DFT results

At the r²SCAN+rVV10 level, ClF₃ on α-cristobalite SiO₂(101) with 2.4 trimethylsiloxy and 2.4 OH groups per nm² (molecular adsorption, coverage 0.61 nm⁻²) (remark: not checked against measurements; distant slab atoms move, so it may depend on the cell's size; one of several forms of this termination; at best metastable, as a reacted form is lower in r2SCAN+rVV10) shows an E_ads (negative for stable adsorption) of -0.71 eV.